Calculated properties

4H-AlN in No. 186, phosphorus-on-nitrogen substitution, site at 0 0 0.31, multiplicity 2, Wyckoff letter a; r2SCAN with HSE06 band edges; luminescence band width at room temperature for capture of an electron by the defect with charge +1: 0.56 eV
Cu₂MgSiSe₄ in No. 31, silicon-on-magnesium antisite; r2SCAN with HSE06 band edges; luminescence band width at room temperature for capture of an electron by the defect with charge +1: 0.34 eV
rutile SnO₂ in No. 136, lanthanum-on-tin substitution; DD-RSH-CAM (remark: further charges may be stable); luminescence band width at room temperature for capture of an electron by the defect with charge 0: 0.71 eV
Ti₂FePtSb₂ in No. 122, missing titanium atom; r2SCAN with HSE06 band edges (remark: further charges may be stable); emission linewidth at room temperature for hole capture by the -3 charge state: 0.26 eV
Sr₃Ga₃SbSi₂O₁₄ in No. 150, magnesium-on-gallium substitution; r2SCAN with HSE06 band edges (remark: further charges may be stable); luminescence band width at room temperature for capture of an electron by the defect with charge 0: 0.72 eV
RbAlSiO4 in Pna21, Al on Si's site; r2SCAN with HSE06 band edges (remark: further charges may be stable); luminescence band width at room temperature for capture of an electron by the defect with charge 0: 0.80 eV
cubic BaSnO₃ in No. 221, missing oxygen atom; r2SCAN with HSE06 band edges (remark: further charges may be stable); emission linewidth at room temperature for hole capture by the +1 charge state: 0.54 eV
BaGaF5 in P212121, F vacancy, site 4a at 0.12 0.65 0.17; r2SCAN with HSE06 band edges (remark: further charges may be stable); emission linewidth at room temperature for hole capture by the -1 charge state: 0.91 eV